Computed values

Crystal & Symmetry & Functional & Cell volume per atom [A^3/atom] \\
\hline
Ge$_{4}$N$_{4}$SO & Cm & SevenNet-0+D3(BJ) (machine-learned potential) & 14.5 \\